DFT results

Task: estimate the r²SCAN+SOC result for Se(Te) (next to 1 Ag and 2 In) in AgIn5Te8 (P-42m) (1-in-16 replacement) (remark: doubtful: it includes the strain energy of another functional's geometry).
Answer: ΔE_sub -0.27 eV

Task: estimate the GAM result for Mo substituting for W (site 3 of 3) in V2W3C2N3 (P3m1) (1 in 12) (remark: doubtful: it includes the strain energy of another functional's geometry).
Answer: ΔE_sub -0.29 eV

Q: What does DFT-PBEsol give for Pt(Ag) in AgHg2AlTe4 (I-42m) (1-in-4 replacement) (remark: doubtful)?
A: The ΔE_sub is 0.86 eV.

Q: What does DFT-r2SCAN give for La(Sc) (site 2 of 4) in Sr3Sc4O9 (R3) (1-in-8 replacement) (remark: doubtful)?
A: The ΔE_sub is 1.03 eV.

Q: What does MACE-MPA-0 (machine-learned potential) give for Cu(Ru) in La3Ru (Pnma) (1-in-8 replacement)?
A: The ΔE_sub is 0.58 eV.

Q: What does DFT-r2SCAN give for Sc(Y) in SrY2Sn9 (P4/mmm) (1-in-4 replacement)?
A: The ΔE_sub is 0.74 eV.

Task: estimate the SevenNet-l3i5 (machine-learned potential) result for Ba(Ca) in CaPd2Sb (Pnma) (1-in-8 replacement).
Answer: ΔE_sub 0.20 eV

Task: estimate the SevenNet-0 (machine-learned potential) result for Na substituting for Pd in B2 PdAl (Pm-3m) (1 in 16).
Answer: ΔE_sub 2.29 eV

Q: What does DFT-r2SCAN give for W(Sc) (next to 4 Ga, 3 Pd and 1 Rh) in Sc4RhPdGa2 (R-3m) (1-in-16 replacement)?
A: The ΔE_sub is 2.55 eV.

Q: What does DFT (LDA) give for Sn substituting for Ga in In2Ga2P3As (Fmm2) (1 in 8) (remark: doubtful: it includes the strain energy of another functional's geometry)?
A: The ΔE_sub is 1.33 eV.

Task: estimate the DFT-r2SCAN result for Hf(Ca) in CaZnIn5 (P4/mmm) (1-in-4 replacement).
Answer: ΔE_sub 1.64 eV

Task: estimate the DFT (LDA) result for Tl substituting for Sn in alpha-SnO (P4/nmm) (1 in 16) (remark: doubtful: it includes the strain energy of another functional's geometry).
Answer: ΔE_sub 0.84 eV

Task: estimate the DFT-PBEsol result for N(O) (5-fold site) in CsIO3 (Pmn2_1) (1-in-18 replacement) (remark: doubtful: it relaxed to a cell whose proportions differ from the given one's by over 8%).
Answer: ΔE_sub 4.90 eV

Q: What does SevenNet-0 (machine-learned potential) give for In(Nb) in L12 NbRu3 (1-in-8 replacement)?
A: The ΔE_sub is 1.31 eV.

Task: estimate the DFT-r2SCAN result for Sc(Y) in YIrBi (P31m) (1-in-9 replacement).
Answer: ΔE_sub 0.33 eV

Q: What does PET-MAD-S 1.6 (machine-learned potential) give for Ga(Sn) in AuIn3SnSb (Pmm2) (1-in-4 replacement)?
A: The ΔE_sub is -0.11 eV.

Q: What does DFT-HSE06 give for Pd(Au) in Y5Rh2Au (Fmmm) (1-in-4 replacement)?
A: The ΔE_sub is -0.08 eV.

Q: What does DFT-HSE06 give for K(Sc) in wolframite-type ScNbO4 (P2/c) (1-in-8 replacement)?
A: The ΔE_sub is 10.63 eV.

Q: What does DFT-HSE06 give for Ge(As) in ordered In0.5Al0.5P0.75As0.25 (Fmm2) (1-in-4 replacement) (remark: doubtful: it includes the strain energy of another functional's geometry)?
A: The ΔE_sub is 2.23 eV.

Task: estimate the DFT-r2SCAN result for Ag(Sr) (4-fold site) in SrHfO3 (Cmcm) (1-in-8 replacement).
Answer: ΔE_sub 7.59 eV

Q: What does DFT-r2SCAN give for Ca(K) in ordered Cs0.5K0.5O (C2/c) (1-in-8 replacement)?
A: The ΔE_sub is -0.52 eV.

Task: estimate the rMS-RPBEl result for Ge(Ga) in MoMnFeGa (F-43m) (1-in-8 replacement) (remark: doubtful: it includes the strain energy of another functional's geometry).
Answer: ΔE_sub 0.04 eV

Q: What does SevenNet-0 (machine-learned potential) give for C(B) in Sc2FeIr5B2 (P4/mbm) (1-in-8 replacement)?
A: The ΔE_sub is 2.05 eV.

Q: What does DFT-PBEsol give for Fe substituting for W in WMoNi2 (P4/mmm) (1 in 8)?
A: The ΔE_sub is 0.13 eV.

Task: estimate the DFT-r2SCAN result for Cd(Ag) in Ca3Ag2Al7 (R-3m) (1-in-8 replacement).
Answer: ΔE_sub 0.39 eV

Q: What does WC give for Al(Sn) (site 3 of 3) in BaSn3S4 (Pm) (1-in-12 replacement) (remark: doubtful: it includes the strain energy of another functional's geometry)?
A: The ΔE_sub is 0.21 eV.

Q: What does BEEF-vdW give for Al(Ga) (site 1 of 3) in Sr2Ir3AuGa4 (C222) (1-in-12 replacement) (remark: doubtful: it includes the strain energy of another functional's geometry)?
A: The ΔE_sub is -0.36 eV.

Task: estimate the MACE-MPA-0 (machine-learned potential) result for Ba substituting for La (14-fold site) in La3GaAl3 (P-1) (1 in 12).
Answer: ΔE_sub 1.10 eV

Q: What does DFT-PBEsol give for Ag(Zn) in chalcopyrite ZnSnAs2 (1-in-8 replacement)?
A: The ΔE_sub is 1.09 eV.

Task: estimate the DFT-PBEsol result for Al(Ge) in alpha-ThSi2-type LaGe2 (I4_1/amd) (1-in-20 replacement).
Answer: ΔE_sub 0.14 eV

Task: estimate the rev-vdW-DF2 result for Br(Se) in Zr3S4Se2 (P-3m1) (1-in-14 replacement) (remark: doubtful: it includes the strain energy of another functional's geometry).
Answer: ΔE_sub -0.57 eV

Task: estimate the DFT-r2SCAN result for Hg substituting for Au (next to 1 Au, 1 In and 6 Sn) in Au2InSn3 (P-6m2) (1 in 12) (remark: doubtful).
Answer: ΔE_sub 0.67 eV